{"compound": "amorphous InGaZnO4 of low density (5.24 g/cm³)", "system": "O atom (bonded to 2 In and 1 Zn; 3.17 Å from the defect) at an O vacancy (charge 0; the missing O was bonded to 1 In, 1 Ga and 1 Zn; nearest metals In at 1.4 Å, Ga at 1.4 Å, Zn at 2.6 Å, Zn at 3.4 Å and Zn at 3.5 Å)", "method": "HSE06 on r2SCAN geometries", "remark": "such values missed their lab check; a learned potential made the glass; the sign means little, as η is near 1", "¹⁷O NMR quadrupolar coupling parameter C_Q [MHz]": 5.65}